Calculated properties

Q: What does r2SCAN+U shifted to the HSE06 gap give for orthorhombic La2CoO4 (Cmce, #64)?
A: The static refractive index n(0) is 2.15, the electronic part of the relative permittivity (εel) is 4.61, the 589 nm refractive index is 2.20, the double refraction at long wavelengths is 0.063, the optical anisotropy Δn (589 nm) is 0.061 and the Abbe number Vd is 28.

Task: estimate the r2SCAN+rVV10 shifted to the HSE06 gap result for Tl2Bi2US6 (C2/m, #12).
Answer: static refractive index n(0) 2.73, electronic part of the relative permittivity (εel) 7.48, 589 nm refractive index 2.96, double refraction at long wavelengths 0.143, optical anisotropy Δn (589 nm) 0.187 and photon energy hν at the 1 per micron onset of direct absorption 2.31 eV